Calculated properties

At the r²SCAN level, SrRhSn4 [Cmcm] shows a bulk modulus of 66 GPa.
According to r²SCAN, CaReO4Cl·2H2O [Cmcm] has a bulk modulus of 38 GPa.
At the r²SCAN level, Ti2Zn2C [R-3m] shows a bulk modulus of 114 GPa.
According to r²SCAN, Y2Rh12Si7 [P-3] has a bulk modulus of 206 GPa.
According to r²SCAN, LaSnSi [Cmcm] has a bulk modulus of 66 GPa.
At the r²SCAN level, Sc2PtAuGe2 [P3m1] shows a bulk modulus of 125 GPa.
At the r²SCAN level, Sc3CuAl3Si2 [P-62m] shows a bulk modulus of 107 GPa.
At the r²SCAN+U level, SnV(PO4)2 [P21/m] shows a bulk modulus of 55 GPa.
At the r²SCAN level, CuMn4InSe8 [F-43m] shows a bulk modulus of 67 GPa.
At the r²SCAN+rVV10 level, C26H20B2Cl2N4O4 [P-1] shows a bulk modulus of 14 GPa.
According to r²SCAN, Y3RhPt2Sn3 [P-62m] has a bulk modulus of 118 GPa.
At the r²SCAN level, LaAgGa6 [P4/mmm] shows a bulk modulus of 77 GPa.
At the r²SCAN level, Fe2Sb3 [R-3c] shows a bulk modulus of 69 GPa.
At the r²SCAN level, Sc2AgAu [P4/mmm] shows a bulk modulus of 103 GPa.
According to r²SCAN, Ag2PSe3 [P212121] has a bulk modulus of 34 GPa.
At the r²SCAN level, Ca6Mg23 [Fm-3m] shows a bulk modulus of 33 GPa.